DFT results

Crystal & Space group & Case & Method & Remark & Result \\
\hline
Hf1 N6 Ti4 Zr1 & C2/m, #12 & C$_{N}$ defect (next to 1 Hf, 3 Ti and 2 Zr), C doping level: 16.7% & DFT (PBEsol) & - & electronic density of states near the Fermi level (within about 0.4 eV) 0.350 states/eV per atom \\
Ag1 Na1 Sc2 Se3 Te1 & Pmmm, #47 & - & r2SCAN meta-GGA & - & electronic density of states near the Fermi level (within about 0.4 eV) 0.234 states/eV per atom \\
NbTi3O8 & Cmmm & V substituting for Ti (site 2 of 2), 1 in 6 & SCAN & - & electronic density of states near the Fermi level (within about 0.4 eV) 0.319 states/eV per atom; spin polarization ratio near the Fermi energy 36.22 %; net spin magnetisation per cell 3.05 Bohr magnetons; largest on-site spin moment 2.110 Bohr magnetons \\
As1 Ga3 Sb2 & P3m1, #156 & neutral V$_{Sb}$ defect (site 1 of 2), periodic cell with 24 atoms & LAK & doubtful & electronic density of states near the Fermi level (within about 0.4 eV) 0.142 states/eV per atom \\
O6 Re1 W1 & P4/mmm, #123 & neutral V$_{Re}$ defect, periodic cell with 32 atoms & PBE+rVV10L & doubtful & electronic density of states near the Fermi level (within about 0.4 eV) 0.441 states/eV per atom \\
L10 CuNi & P4/mmm & - & DFT (PBE) & doubtful & electronic density of states near the Fermi level (within about 0.4 eV) 1.103 states/eV per atom \\
Al2 C4 Ta3 Zr3 & P$\bar{3}$m1, #164 & - & DFT (PBE) & - & electronic density of states near the Fermi level (within about 0.4 eV) 0.313 states/eV per atom \\
As2 Hf3 S3 & P$\bar{6}$2m, #189 & neutral V$_{As}$ defect, periodic cell with 24 atoms & DFT (PBE) & - & electronic density of states near the Fermi level (within about 0.4 eV) 0.226 states/eV per atom \\
Ru3 Ta1 & Pm$\bar{3}$m, #221 & - & LDA (VWN) & - & electronic density of states near the Fermi level (within about 0.4 eV) 1.112 states/eV per atom \\
C3 Si1 Ta4 & P6$_{3}$/mmc, #194 & As$_{Si}$ defect, As doping level: 16.7% & DFT (PBE) & - & electronic density of states near the Fermi level (within about 0.4 eV) 0.348 states/eV per atom \\
Co2Al5 & P63/mmc & Ni substituting for Al (next to 10 Al and 3 Co), 1 in 20 & r2SCAN meta-GGA & - & electronic density of states near the Fermi level (within about 0.4 eV) 0.413 states/eV per atom \\
S4 Se1 Te3 Ti4 & - & nanosheet & DFT (PBEsol) & - & electronic density of states near the Fermi level (within about 0.4 eV) 0.644 states/eV per atom \\
La1 Pt2 Zn1 & P6$_{3}$/mmc, #194 & Al$_{Zn}$ defect (site 1 of 3), sublattice concentration 1/6 & DFT (PBEsol) & - & electronic density of states near the Fermi level (within about 0.4 eV) 0.475 states/eV per atom \\
Mg4InSb & R-3m & - & DFT (PBEsol) & - & electronic density of states near the Fermi level (within about 0.4 eV) 0.225 states/eV per atom \\
Hf2Zr3N5 & C2/m & neutral N vacancy (next to 6 Hf), 30-atom cell & DFT (PBE) & - & electronic density of states near the Fermi level (within about 0.4 eV) 0.345 states/eV per atom \\
C1 Ge3 & P3m1, #156 & - & DFT-LDA & doubtful & electronic density of states near the Fermi level (within about 0.4 eV) 0.181 states/eV per atom \\